Simulation summary

compound; space group; functional; result
orthorhombic CsBiZnTe3; No. 63; r2SCAN+rVV10; "vibrational free energy (50 K) 14 meV/atom; vibrational free energy (100 K) 5 meV/atom; vibrational free energy (200 K) -29 meV/atom; vibrational free energy (298 K) -75 meV/atom; vibrational free energy (600 K) -261 meV/atom; vibrational free energy (1000 K) -568 meV/atom"
tetragonal CsBrF; No. 139; r2SCAN+rVV10 and r2SCAN; "electron Frohlich coupling 6.84; mean longitudinal polar phonon 28 meV"
hexagonal Mo2Se3S; No. 187; HSE; "electronic permittivity 12.3; refractive index 3.51; birefringence 1.427; reflectance below the gap 0.310; electronic polarisability 22.6 Å³ per formula unit"
hexagonal Ti4AuInN2; No. 187; r²SCAN; "root mean square Fermi speed 0.33 ×10⁶ m/s; coupling weighted logarithmic mean phonon energy 25 meV; coupling weighted root mean square phonon energy 36 meV; lambda times mean square phonon energy 490 meV²; phonon energy below which half of lambda lies 30 meV; highest phonon energy 73 meV"